Computed values

We ran PBEsol on rescaled r²SCAN geometries on an isolated 1.75 nm thick (100) slab of cobalt monosilicide (P2₁3, No. 198) (32-atomic-layer slab, both surfaces Co/Si-terminated and cut 0.87 Å above the next Co/Si layer, ordered O adlayer on the top surface at 5.2 atoms/nm²) and found that its highest atom-resolved magnetic moment is 0.55 μB, its minimum atomic magnetic moment m_min (negative when opposite to the largest moment) is -0.01 μB and its summed site magnetic moments Σm_i per 33-atom cell is 0.90 μB.

When a freestanding 0.56-nm-diameter nanowire oriented along the [100] direction of titanium aluminide (P4/mmm, No. 123) (indexed to the four-atom unit cell, 6 atoms per translational repeat, i.e. Al₃Ti₃) is calculated with RPBE on rescaled r²SCAN geometries (remark: functionals differ widely on its moments), the highest atom-resolved magnetic moment is 0.87 μB, the minimum atomic magnetic moment m_min (negative when opposite to the largest moment) is -0.04 μB and the summed site magnetic moments Σm_i per 6-atom cell is 1.94 μB.

We ran r2SCAN on (100) cleavage of indium arsenide (F4̄3m, No. 216) (complementary In- and As-terminated surfaces, initial interplanar distance 1.53 Å at the cleavage plane) (remark: may depend on the slab's thickness) and found that its largest local moment μ_max in the unrelaxed, widely separated halves is 0.52 μB.

We ran r2SCAN on a freestanding 0.98-nm-diameter nanowire oriented along the [0001] direction of Al₃Ir (P6₃/mmc, No. 194) (38 atoms/cell, cell formula Al₂₈Ir₁₀) (remark: partly reconstructed from the ideal cut; magnetic here, unlike the bulk, perhaps spuriously; another spin state competes) and found that its highest atom-resolved magnetic moment is 0.08 μB, its minimum atomic magnetic moment m_min (negative when opposite to the largest moment) is 0.00 μB and its summed site magnetic moments Σm_i per 38-atom cell is 0.36 μB.

When a free-standing 0.47 nm diameter [111] nanowire of Co (Fm-3m) (10 atoms per repeat) is calculated with RPBE on rescaled PBEsol geometries (remark: partly reconstructed from the ideal cut; a lower magnetic state may have been missed), the highest atom-resolved magnetic moment is 1.93 μB, the minimum atomic magnetic moment m_min (negative when opposite to the largest moment) is 1.86 μB and the summed site magnetic moments Σm_i per 10-atom cell is 19.00 μB.

We ran r2SCAN on (100) cleavage with V replacing Mo atoms at the fracture plane in molybdenum (Im3̄m, No. 229) (vanadium sheet concentration 2.52/nm², equivalent to 1 in every 4 primitive planar cells, neutral supercell, split at an interlayer distance of 1.58 Å) (remark: r2SCAN probably overstates the clean faces' magnetism) and found that its largest local moment μ_max in the unrelaxed, widely separated halves is 2.01 μB.

We ran r2SCAN on (101̄0) cleavage with O occupying interstitial sites on the fracture plane in tantalum nitride (P6̄m2, No. 187) (WC structure type, 2.95 O/nm² = 1 per 4 primitive 2D cells, no net cell charge, interplanar spacing at the cut 1.70 Å, terminations N and Ta on the two faces) (remark: r2SCAN probably overstates the clean faces' magnetism) and found that its largest magnetic moment on any atom after rigid separation by 1.4 Å is 0.57 μB, its largest magnetic moment on any atom after rigid separation by 2.2 Å is 0.65 μB and its largest local moment μ_max in the unrelaxed, widely separated halves is 0.61 μB.

When a freestanding 1.01-nm-diameter nanowire oriented along the [0001] direction of niobium disilicide (P6₂22, No. 180) (36 atoms/cell, cell formula Nb₁₂Si₂₄) is calculated with r2SCAN (remark: partly reconstructed from the ideal cut; magnetic here, unlike the bulk, perhaps spuriously; functionals differ widely on its moments; its moments gain little, and may vanish with more k-points), the highest atom-resolved magnetic moment is 0.25 μB, the minimum atomic magnetic moment m_min (negative when opposite to the largest moment) is -0.01 μB and the summed site magnetic moments Σm_i per 36-atom cell is 1.07 μB.

We ran RPBE on rescaled r²SCAN geometries on a free-standing 0.44 nm diameter [111] nanowire of OsSi (Pm-3m) (6 atoms per repeat, as Os3Si3) and found that its highest atom-resolved magnetic moment is 0.83 μB, its minimum atomic magnetic moment m_min (negative when opposite to the largest moment) is -0.04 μB and its summed site magnetic moments Σm_i per 6-atom cell is 2.35 μB.

We ran r2SCAN on a freestanding 0.47-nm-diameter nanowire oriented along the [100] direction of Ru₂Al₃ (I4/mmm, No. 139) (4 atoms/cell, cell formula Al₂Ru₂) (remark: magnetic here, unlike the bulk, perhaps spuriously; functionals differ widely on its moments; another spin state competes) and found that its highest atom-resolved magnetic moment is 0.74 μB, its minimum atomic magnetic moment m_min (negative when opposite to the largest moment) is -0.02 μB and its summed site magnetic moments Σm_i per 4-atom cell is 1.44 μB.

We ran PBEsol on rescaled r²SCAN geometries on a freestanding 0.45-nm-diameter nanowire oriented along the [110] direction of ScAl (Pm3̄m, No. 221) (4 atoms/cell, cell formula Al₂Sc₂) (remark: functionals differ widely on its moments) and found that its highest atom-resolved magnetic moment is 0.00 μB.

We ran r2SCAN on (111) cleavage of lead sulfide (Fm3̄m, No. 225) (complementary Pb- and S-terminated surfaces, initial interplanar distance 1.73 Å at the cleavage plane) (remark: may depend on the slab's thickness) and found that its largest local moment μ_max in the unrelaxed, widely separated halves is 0.22 μB.